PBEsol predicts that wurtzite ZnS with Cd on 16.7% of the cation sites (stress-free, one quasi-random Zn40Cd8S48 cell) (remark: not checked against measurements) has a kt2 (electromechanical coupling) of 0.4 %.